Simulation summary

Calculations on ZnAl$_2$Te$_3$Se [No. 1] with r2SCAN+rVV10 and r2SCAN yield a maximum longitudinal piezoelectric coefficient e$_{33}$* of 0.10 C/m2, a maximum longitudinal piezoelectric coefficient d$_{33}$* of 1.5 pC/N, a highest shear-mode piezoelectric charge coefficient of 2.7 pC/N, a magnitude of the hydrostatic piezoelectric coefficient d$_h$ of 0.5 pC/N, a longitudinal g$_{max}$ of 18.4 mV m/N and a highest thickness coupling coefficient k_t² of 0.2 %.

With DFT (r2SCAN), we obtain for Cd(OH)2 [Cm] a maximum longitudinal piezoelectric coefficient e$_{33}$* of 0.72 C/m2, a maximum longitudinal piezoelectric coefficient d$_{33}$* of 17.2 pC/N, a highest shear-mode piezoelectric charge coefficient of 41.9 pC/N, a magnitude of the hydrostatic piezoelectric coefficient d$_h$ of 5.9 pC/N, a longitudinal g$_{max}$ of 218 mV m/N and a highest thickness coupling coefficient k_t² of 7.3 %.

Calculations on C$_7$H$_3$N$_2$NaO$_6$ [No. 152] with r2SCAN+rVV10 and r2SCAN yield a maximum longitudinal piezoelectric coefficient e$_{33}$* of 0.02 C/m2, a maximum longitudinal piezoelectric coefficient d$_{33}$* of 1.1 pC/N, a magnitude of the hydrostatic piezoelectric coefficient d$_h$ of 0.0 pC/N, a longitudinal g$_{max}$ of 31.6 mV m/N, a highest thickness coupling coefficient k_t² of 0.0 % and a maximum thickness-shear electromechanical coupling coefficient k² of 0.3 %.

With r2SCAN+rVV10 and r2SCAN, we obtain for MgZnTe$_2$ [No. 26] a maximum longitudinal piezoelectric coefficient e$_{33}$* of 0.08 C/m2, a maximum longitudinal piezoelectric coefficient d$_{33}$* of 2.3 pC/N, a highest shear-mode piezoelectric charge coefficient of 5.8 pC/N, a magnitude of the hydrostatic piezoelectric coefficient d$_h$ of 0.6 pC/N, a longitudinal g$_{max}$ of 29.7 mV m/N and a highest thickness coupling coefficient k_t² of 0.1 %.

Calculations on CaGeSe$_2$ [No. 6] with r2SCAN+rVV10 and r2SCAN yield a maximum longitudinal piezoelectric coefficient e$_{33}$* of 1.37 C/m2, a maximum longitudinal piezoelectric coefficient d$_{33}$* of 19.4 pC/N, a highest shear-mode piezoelectric charge coefficient of 52.1 pC/N, a magnitude of the hydrostatic piezoelectric coefficient d$_h$ of 9.5 pC/N, a longitudinal g$_{max}$ of 82.6 mV m/N and a highest thickness coupling coefficient k_t² of 5.8 %.

Calculations on HgCd2Se2S [Cmc21] with r2SCAN+rVV10 and r2SCAN yield a maximum longitudinal piezoelectric coefficient e$_{33}$* of 0.44 C/m2, a maximum longitudinal piezoelectric coefficient d$_{33}$* of 11.4 pC/N, a highest shear-mode piezoelectric charge coefficient of 17.9 pC/N, a magnitude of the hydrostatic piezoelectric coefficient d$_h$ of 1.4 pC/N, a longitudinal g$_{max}$ of 94.0 mV m/N and a highest thickness coupling coefficient k_t² of 1.9 %.

Calculations on Cu$_2$ZnGeSe$_2$S$_2$ [No. 31] with DFT (r2SCAN) yield a maximum longitudinal piezoelectric coefficient e$_{33}$* of 0.06 C/m2, a maximum longitudinal piezoelectric coefficient d$_{33}$* of 0.5 pC/N, a highest shear-mode piezoelectric charge coefficient of 1.1 pC/N, a magnitude of the hydrostatic piezoelectric coefficient d$_h$ of 1.0 pC/N, a longitudinal g$_{max}$ of 4.8 mV m/N and a highest thickness coupling coefficient k_t² of 0.0 %.

Calculations on NaBa$_4$CuO$_4$(CO$_3$)$_2$ [No. 121] with DFT (r2SCAN) yield a maximum longitudinal piezoelectric coefficient e$_{33}$* of 0.61 C/m2 and a magnitude of the hydrostatic piezoelectric coefficient d$_h$ of 0.0 pC/N.

With r2SCAN+rVV10 and r2SCAN, we obtain for wurtzite InP a maximum longitudinal piezoelectric coefficient e$_{33}$* of 0.08 C/m2, a maximum longitudinal piezoelectric coefficient d$_{33}$* of 1.1 pC/N, a highest shear-mode piezoelectric charge coefficient of 2.5 pC/N, a magnitude of the hydrostatic piezoelectric coefficient d$_h$ of 0.6 pC/N, a longitudinal g$_{max}$ of 10.6 mV m/N and a highest thickness coupling coefficient k_t² of 0.1 %.

With DFT (r2SCAN), we obtain for ZrRhAs [No. 216] a maximum longitudinal piezoelectric coefficient e$_{33}$* of 0.12 C/m2, a maximum longitudinal piezoelectric coefficient d$_{33}$* of 0.8 pC/N, a highest shear-mode piezoelectric charge coefficient of 1.3 pC/N, a magnitude of the hydrostatic piezoelectric coefficient d$_h$ of 0.0 pC/N, a longitudinal g$_{max}$ of 4.1 mV m/N and a highest thickness coupling coefficient k_t² of 0.0 %.

Calculations on Ca$_2$MgBiSb [No. 36] with r2SCAN+rVV10 and r2SCAN yield a maximum longitudinal piezoelectric coefficient e$_{33}$* of 0.92 C/m2, a maximum longitudinal piezoelectric coefficient d$_{33}$* of 30.2 pC/N, a highest shear-mode piezoelectric charge coefficient of 37.8 pC/N, a magnitude of the hydrostatic piezoelectric coefficient d$_h$ of 13.5 pC/N, a longitudinal g$_{max}$ of 118 mV m/N and a highest thickness coupling coefficient k_t² of 8.6 %.

With r2SCAN+rVV10 and r2SCAN, we obtain for W$_3$MoSe$_4$S$_4$ [No. 187] a maximum longitudinal piezoelectric coefficient e$_{33}$* of 0.04 C/m2, a maximum longitudinal piezoelectric coefficient d$_{33}$* of 0.2 pC/N, a highest shear-mode piezoelectric charge coefficient of 0.5 pC/N, a magnitude of the hydrostatic piezoelectric coefficient d$_h$ of 0.0 pC/N, a longitudinal g$_{max}$ of 1.9 mV m/N and a highest thickness coupling coefficient k_t² of 0.0 %.

Calculations on MgBeSi$_2$As$_4$ [No. 82] with DFT (r2SCAN) yield a maximum longitudinal piezoelectric coefficient e$_{33}$* of 0.05 C/m2, a maximum longitudinal piezoelectric coefficient d$_{33}$* of 0.4 pC/N, a highest shear-mode piezoelectric charge coefficient of 0.9 pC/N, a magnitude of the hydrostatic piezoelectric coefficient d$_h$ of 0.0 pC/N, a longitudinal g$_{max}$ of 4.4 mV m/N and a highest thickness coupling coefficient k_t² of 0.0 %.

With r2SCAN+rVV10 and r2SCAN, we obtain for Ag$_3$NbSe$_4$ [No. 215] a maximum longitudinal piezoelectric coefficient e$_{33}$* of 0.08 C/m2, a maximum longitudinal piezoelectric coefficient d$_{33}$* of 6.2 pC/N, a highest shear-mode piezoelectric charge coefficient of 10.7 pC/N, a magnitude of the hydrostatic piezoelectric coefficient d$_h$ of 0.0 pC/N, a longitudinal g$_{max}$ of 117 mV m/N and a highest thickness coupling coefficient k_t² of 0.3 %.

Calculations on HgP$_2$ [No. 160] with r2SCAN+rVV10 and r2SCAN yield a maximum longitudinal piezoelectric coefficient e$_{33}$* of 0.22 C/m2, a magnitude of the hydrostatic piezoelectric coefficient d$_h$ of 2.2 pC/N and a highest thickness coupling coefficient k_t² of 0.5 %.

With r2SCAN+rVV10 and r2SCAN, we obtain for TlAgTeO$_3$ [No. 45] a maximum longitudinal piezoelectric coefficient e$_{33}$* of 1.02 C/m2, a maximum longitudinal piezoelectric coefficient d$_{33}$* of 29.1 pC/N, a highest shear-mode piezoelectric charge coefficient of 27.6 pC/N, a magnitude of the hydrostatic piezoelectric coefficient d$_h$ of 16.5 pC/N, a longitudinal g$_{max}$ of 181 mV m/N and a highest thickness coupling coefficient k_t² of 15.0 %.

With r2SCAN+rVV10 and r2SCAN, we obtain for W$_7$MoSe$_{16}$ [No. 187] a maximum longitudinal piezoelectric coefficient e$_{33}$* of 0.02 C/m2, a maximum longitudinal piezoelectric coefficient d$_{33}$* of 0.1 pC/N, a highest shear-mode piezoelectric charge coefficient of 0.3 pC/N, a magnitude of the hydrostatic piezoelectric coefficient d$_h$ of 0.0 pC/N, a longitudinal g$_{max}$ of 1.0 mV m/N and a highest thickness coupling coefficient k_t² of 0.0 %.

With DFT (r2SCAN), we obtain for Bi3(Se2O5)(SeO3)3F [P21] a maximum longitudinal piezoelectric coefficient e$_{33}$* of 0.13 C/m2, a maximum longitudinal piezoelectric coefficient d$_{33}$* of 3.5 pC/N, a highest shear-mode piezoelectric charge coefficient of 11.3 pC/N, a magnitude of the hydrostatic piezoelectric coefficient d$_h$ of 0.0 pC/N, a longitudinal g$_{max}$ of 26.6 mV m/N and a highest thickness coupling coefficient k_t² of 0.2 %.

Calculations on MnIn$_2$Se$_2$S$_2$ [No. 5] with r2SCAN+rVV10 and PBEsol+U yield a maximum longitudinal piezoelectric coefficient e$_{33}$* of 0.30 C/m2, a maximum longitudinal piezoelectric coefficient d$_{33}$* of 5.5 pC/N, a highest shear-mode piezoelectric charge coefficient of 10.8 pC/N, a magnitude of the hydrostatic piezoelectric coefficient d$_h$ of 0.0 pC/N, a longitudinal g$_{max}$ of 61.5 mV m/N and a highest thickness coupling coefficient k_t² of 1.4 %.

Calculations on Mg$_2$GaSbN$_4$ [No. 31] with DFT (r2SCAN) yield a maximum longitudinal piezoelectric coefficient e$_{33}$* of 1.22 C/m2, a maximum longitudinal piezoelectric coefficient d$_{33}$* of 7.0 pC/N, a highest shear-mode piezoelectric charge coefficient of 9.4 pC/N, a magnitude of the hydrostatic piezoelectric coefficient d$_h$ of 0.7 pC/N, a longitudinal g$_{max}$ of 70.4 mV m/N and a highest thickness coupling coefficient k_t² of 6.4 %.

Calculations on Ba$_2$GeSi$_3$O$_{10}$ [No. 4] with DFT (r2SCAN) yield a maximum longitudinal piezoelectric coefficient e$_{33}$* of 0.04 C/m2, a maximum longitudinal piezoelectric coefficient d$_{33}$* of 0.5 pC/N, a highest shear-mode piezoelectric charge coefficient of 1.1 pC/N, a magnitude of the hydrostatic piezoelectric coefficient d$_h$ of 0.2 pC/N, a longitudinal g$_{max}$ of 8.3 mV m/N and a highest thickness coupling coefficient k_t² of 0.0 %.

With DFT (r2SCAN), we obtain for Cu$_3$PSe$_3$S [No. 8] a maximum longitudinal piezoelectric coefficient e$_{33}$* of 0.11 C/m2, a maximum longitudinal piezoelectric coefficient d$_{33}$* of 1.5 pC/N, a highest shear-mode piezoelectric charge coefficient of 2.9 pC/N, a magnitude of the hydrostatic piezoelectric coefficient d$_h$ of 0.6 pC/N, a longitudinal g$_{max}$ of 11.5 mV m/N and a highest thickness coupling coefficient k_t² of 0.1 %.

Calculations on HfV$_2$O$_6$ [No. 8] with r2SCAN+U and HSE06 yield a maximum longitudinal piezoelectric coefficient e$_{33}$* of 1.65 C/m2, a maximum longitudinal piezoelectric coefficient d$_{33}$* of 9.8 pC/N, a highest shear-mode piezoelectric charge coefficient of 15.1 pC/N, a magnitude of the hydrostatic piezoelectric coefficient d$_h$ of 4.7 pC/N, a longitudinal g$_{max}$ of 35.3 mV m/N and a highest thickness coupling coefficient k_t² of 3.8 %.

With DFT (r2SCAN), we obtain for In$_2$AlP$_3$ [No. 119] a maximum longitudinal piezoelectric coefficient e$_{33}$* of 0.02 C/m2, a maximum longitudinal piezoelectric coefficient d$_{33}$* of 0.2 pC/N, a highest shear-mode piezoelectric charge coefficient of 0.6 pC/N, a magnitude of the hydrostatic piezoelectric coefficient d$_h$ of 0.0 pC/N, a longitudinal g$_{max}$ of 1.9 mV m/N and a highest thickness coupling coefficient k_t² of 0.0 %.

With r2SCAN+rVV10 and PBEsol+U, we obtain for Mg$_3$MnTe$_4$ [No. 115] a maximum longitudinal piezoelectric coefficient e$_{33}$* of 0.15 C/m2, a maximum longitudinal piezoelectric coefficient d$_{33}$* of 4.0 pC/N, a highest shear-mode piezoelectric charge coefficient of 7.3 pC/N, a magnitude of the hydrostatic piezoelectric coefficient d$_h$ of 0.0 pC/N, a longitudinal g$_{max}$ of 56.0 mV m/N and a highest thickness coupling coefficient k_t² of 0.5 %.

Calculations on MgBeTe2 [I-42d] with r2SCAN+rVV10 and r2SCAN yield a maximum longitudinal piezoelectric coefficient e$_{33}$* of 0.04 C/m2, a maximum longitudinal piezoelectric coefficient d$_{33}$* of 0.7 pC/N, a highest shear-mode piezoelectric charge coefficient of 2.8 pC/N, a magnitude of the hydrostatic piezoelectric coefficient d$_h$ of 0.0 pC/N, a longitudinal g$_{max}$ of 10.4 mV m/N and a highest thickness coupling coefficient k_t² of 0.0 %.

Calculations on AgCuCdSiSe$_4$ [No. 82] with DFT (r2SCAN) yield a maximum longitudinal piezoelectric coefficient e$_{33}$* of 0.21 C/m2, a maximum longitudinal piezoelectric coefficient d$_{33}$* of 4.1 pC/N, a highest shear-mode piezoelectric charge coefficient of 8.1 pC/N, a magnitude of the hydrostatic piezoelectric coefficient d$_h$ of 0.0 pC/N, a longitudinal g$_{max}$ of 41.0 mV m/N and a highest thickness coupling coefficient k_t² of 0.5 %.

Calculations on PON [I212121] with DFT (r2SCAN) yield a maximum longitudinal piezoelectric coefficient e$_{33}$* of 0.25 C/m2, a maximum longitudinal piezoelectric coefficient d$_{33}$* of 2.2 pC/N, a highest shear-mode piezoelectric charge coefficient of 8.0 pC/N, a magnitude of the hydrostatic piezoelectric coefficient d$_h$ of 0.0 pC/N, a longitudinal g$_{max}$ of 40.5 mV m/N and a highest thickness coupling coefficient k_t² of 0.7 %.

With DFT (r2SCAN), we obtain for Lu$_5$Y$_{11}$O$_{24}$ [No. 1] a maximum longitudinal piezoelectric coefficient e$_{33}$* of 0.07 C/m2, a maximum longitudinal piezoelectric coefficient d$_{33}$* of 0.3 pC/N, a highest shear-mode piezoelectric charge coefficient of 0.4 pC/N, a magnitude of the hydrostatic piezoelectric coefficient d$_h$ of 0.2 pC/N, a longitudinal g$_{max}$ of 2.8 mV m/N and a highest thickness coupling coefficient k_t² of 0.0 %.

Calculations on BaPbGeO4 [P212121] with DFT (r2SCAN) yield a maximum longitudinal piezoelectric coefficient e$_{33}$* of 0.10 C/m2, a maximum longitudinal piezoelectric coefficient d$_{33}$* of 1.6 pC/N, a highest shear-mode piezoelectric charge coefficient of 5.8 pC/N, a magnitude of the hydrostatic piezoelectric coefficient d$_h$ of 0.0 pC/N, a longitudinal g$_{max}$ of 13.3 mV m/N and a highest thickness coupling coefficient k_t² of 0.1 %.

Calculations on CaMg$_2$MoN$_4$ [No. 31] with DFT (r2SCAN) yield a maximum longitudinal piezoelectric coefficient e$_{33}$* of 1.19 C/m2, a maximum longitudinal piezoelectric coefficient d$_{33}$* of 15.7 pC/N, a highest shear-mode piezoelectric charge coefficient of 19.4 pC/N, a magnitude of the hydrostatic piezoelectric coefficient d$_h$ of 4.0 pC/N, a longitudinal g$_{max}$ of 124 mV m/N and a highest thickness coupling coefficient k_t² of 8.8 %.

With DFT (r2SCAN), we obtain for LiMgAlH6 [P321] a maximum longitudinal piezoelectric coefficient e$_{33}$* of 0.02 C/m2, a maximum longitudinal piezoelectric coefficient d$_{33}$* of 0.2 pC/N, a highest shear-mode piezoelectric charge coefficient of 2.9 pC/N, a magnitude of the hydrostatic piezoelectric coefficient d$_h$ of 0.0 pC/N, a longitudinal g$_{max}$ of 1.8 mV m/N and a highest thickness coupling coefficient k_t² of 0.0 %.